Calculated properties

## tetragonal TaRhAl2 in P4/mmm, tetragonal
HSE06 results
density of states within about 0.2 eV of the Fermi level: 0.251 states/eV per atom

## tetragonal TiRu4Ge3 in I4/mmm, tetragonal
r2SCAN+SOC results
density of states within about 0.2 eV of the Fermi level: 0.132 states/eV per atom

## orthorhombic Au3In4Sb2 in Immm, orthorhombic, (0 1 0)-oriented surface, 7.0 Å thick
HSE06 results
remark: doubtful: the cell's symmetry or starting geometry may have kept it from a lower structure
density of states within about 0.2 eV of the Fermi level: 0.344 states/eV per atom

## tetragonal IrNi2 in I4/mmm, tetragonal, (0 0 1)-oriented surface, 20.6 Å thick
rev-vdW-DF2 results
density of states within about 0.2 eV of the Fermi level: 1.720 states/eV per atom

## tetragonal Hf2Sn in I4/mmm, tetragonal, (0 0 1)-oriented surface, 19.2 Å thick
rev-vdW-DF2 results
density of states within about 0.2 eV of the Fermi level: 1.033 states/eV per atom

## hexagonal LaNiIn in P-62m, hexagonal, (10-10)-oriented surface, 6.4 Å thick
PBEsol results
density of states within about 0.2 eV of the Fermi level: 0.836 states/eV per atom

## tetragonal Hf5MoRu4 in P4/mmm, tetragonal
PBEsol results
density of states within about 0.2 eV of the Fermi level: 0.461 states/eV per atom
shear modulus (Hill average): 95.04 GPa
Young's modulus (Hill average): 246.8 GPa
elastic constant C11: 360.8 GPa
elastic constant C12: 141.5 GPa
elastic constant C13: 117.3 GPa

## orthorhombic Au2Ag6Sb in Immm, orthorhombic, (0 1 0)-oriented surface, 17.4 Å thick
r²SCAN results
density of states within about 0.2 eV of the Fermi level: 0.303 states/eV per atom

## ZrS in P4/nmm
HSE06 results
density of states within about 0.2 eV of the Fermi level: 0.557 states/eV per atom
mean Fermi velocity: 5.734 10⁵ m/s

## orthorhombic SrBiAs in Cmcm, orthorhombic, (0 0 1)-oriented surface, 4.3 Å thick
PBEsol results
remark: doubtful
density of states within about 0.2 eV of the Fermi level: 0.939 states/eV per atom

## PtNi2Si3 in R3m, (11-20) surface, 3.7 Å film
HSE12 results
density of states within about 0.2 eV of the Fermi level: 0.409 states/eV per atom

## CuAl5, (110)-oriented film, roughly 9 Å in thickness, a {111} face of the cubic parent, outermost aluminum substituted with magnesium
r²SCAN results
density of states within about 0.2 eV of the Fermi level: 0.406 states/eV per atom

## monoclinic Hf6C5O in C2/m, monoclinic, (0 1 0)-oriented surface, 9.8 Å thick
r²SCAN results
remark: doubtful
density of states within about 0.2 eV of the Fermi level: 0.336 states/eV per atom

## tetragonal MgSc2Zn in P4mm, tetragonal, (1 1 0)-oriented surface, 8.9 Å thick
r²SCAN results
density of states within about 0.2 eV of the Fermi level: 1.020 states/eV per atom

## monoclinic PtTa2S4Se2 in C2/m, monoclinic, freestanding sheet, number of layers: 2
r2SCAN+D3(BJ) results
density of states within about 0.2 eV of the Fermi level: 0.152 states/eV per atom

## rhombohedral FeCo3 in R-3m, rhombohedral, (11-20)-oriented surface, 3.7 Å thick
HSE06 results
density of states within about 0.2 eV of the Fermi level: 0.179 states/eV per atom
spin polarisation near the Fermi level: 27.77 %
largest spin moment on one atom: 3.347 μB

## hexagonal Zr3NbC2N2 in P-6m2, hexagonal, (11-20)-oriented surface, 7.9 Å thick
r2SCAN+D3(BJ) results
density of states within about 0.2 eV of the Fermi level: 0.445 states/eV per atom

## SrCuPtGe2 in I-4m2
HSE06 results
density of states within about 0.2 eV of the Fermi level: 0.396 states/eV per atom

## monoclinic NbPtS2Se2 in Pm, monoclinic, freestanding sheet, layer count 1
r2SCAN+D3(BJ) results
density of states within about 0.2 eV of the Fermi level: 0.580 states/eV per atom

## Ni2InGa2, (10-10)-oriented film, ~11 Å thick, indexed on the ordered crystal's axes, outermost Ga replaced by Pb
r²SCAN results
density of states within about 0.2 eV of the Fermi level: 0.529 states/eV per atom

## hexagonal Ti4NiGaN2 in P-6m2, hexagonal, (11-20)-oriented surface, 5.9 Å thick
r²SCAN results
density of states within about 0.2 eV of the Fermi level: 0.609 states/eV per atom

## monoclinic Pt2Pd2Sn in C2/m, monoclinic, (1 1 0)-oriented surface, 10.2 Å thick
PBEsol results
density of states within about 0.2 eV of the Fermi level: 0.797 states/eV per atom

## CaP3, (110) film, about 11 Å thick
HSE06 results
density of states within about 0.2 eV of the Fermi level: 0.314 states/eV per atom

## MgY2Au, (110)-oriented film, approx. thickness 8 Å, Pd instead of the outermost Au
r²SCAN results
remark: doubtful
density of states within about 0.2 eV of the Fermi level: 0.969 states/eV per atom

## orthorhombic CaMgAuIn in Cmc2_1, orthorhombic, (0 1 0)-oriented surface, 10.4 Å thick
LDA results
density of states within about 0.2 eV of the Fermi level: 0.508 states/eV per atom

## tetragonal Mg5Pt3 in I4/mcm, tetragonal, (1 0 1)-oriented surface, 4.7 Å thick
HISS results
remark: doubtful
density of states within about 0.2 eV of the Fermi level: 0.323 states/eV per atom

## tetragonal Y4ScCu5 in P4/mmm, tetragonal, (1 1 0)-oriented surface, 9.6 Å thick
PBEsol results
density of states within about 0.2 eV of the Fermi level: 0.897 states/eV per atom

## Au2SnBi, (001)-oriented film, approximately 8 Å in thickness, {10-10}-oriented with respect to the parent hexagonal axes
TASK results
density of states within about 0.2 eV of the Fermi level: 0.332 states/eV per atom

## rhombohedral MgSc4PtCu2 in R-3m, rhombohedral
HSE06 results
density of states within about 0.2 eV of the Fermi level: 0.545 states/eV per atom

## double perovskite La2ZnIrO6, (0 1 0)-oriented surface, 8.6 Å thick
PBEsol results
remark: doubtful: two programs disagree under PBEsol
density of states within about 0.2 eV of the Fermi level: 0.411 states/eV per atom
spin polarisation near the Fermi level: -69.19 %

## MgNb2Ir2 in P4/mbm, (100) surface, 11.5 Å film
r²SCAN results
density of states within about 0.2 eV of the Fermi level: 0.900 states/eV per atom

## tetragonal SrAuAs in I4_1md, tetragonal
PBEsol results
density of states within about 0.2 eV of the Fermi level: 0.293 states/eV per atom